Simulation summary

An Y substitutional on Ba (Y_Ba) in cotunnite-type barium hydride (substitution level 1/8) was studied in r2SCAN, where its largest spin moment on one atom equals 0.042 μB.